First-principles data

β-NaFeO2-type magnesium silicon nitride, (100) face, 13.2 Å film
functional: HSE06@PBE
calculated band-gap energy: 3.56 eV
measured: bulk MgSiN2 (Pna21): band gap 5.6 eV (X-ray emission and absorption)

MoSSe, Cl dopant on a Se site in a sheet, 12.5% Cl
functional: HSE
ionization potential: 5.03 eV